Computed values

Crystal & Space group & System & Functional & Result & experiment \\
\hline
PbZnSSe & P3m1 & -3% axial strain in the [0001] direction & DFT-LDA & strain energy E$_s$ 1.270 meV atom⁻¹; uniaxial stress (+ tensile, − compressive) -0.593 GPa & - \\
NiCuAl$_3$ & P3m1 & - & DFT (PBE) & ρλ figure of merit for c-axis transport 17.76 10⁻¹⁶ Ω m² & - \\
zinc-blende GaN & F-43m & - & DFT (PBEsol) & D$_{calc}$ 6.109 g cm⁻³; ⟨d$_{NN}$⟩ 1.948 Å; lattice constant a 4.499 Å; shortest Ga nearest-neighbor distance 1.948 Å & density = 6.095 g/cm³ (zincblende), a = 4.5 Å (cubic) \\
WMoO$_6$ & Imma & (100)-plane biaxial strain: +0.5% & r2SCAN meta-GGA & strain energy E$_s$ 0.673 meV atom⁻¹; average in-plane stress (tensile positive) 1.919 GPa & - \\